crystal, symmetry, method, magnitude of d_33 along [001] [pC/N]
Zn2NF, "Pna21, orthorhombic", "r2SCAN, for one domain at 0 K", 5.7